DFT results

0.25 ML O(fcc)/Ir(111)-(2×2), Br atom (in Br2Si; bonded to Si) of reacted SiBr4 (split into Br2Si (on Ir and O) and 2 × Br (on Ir)), 0.98 nm⁻² coverage
functional: r²SCAN+rVV10
remark: other products may be lower
length of the Br–Si bond: 2.23 Å
height z (z = 0 at the top heavy atom of the adsorbate-free surface): 2.8 Å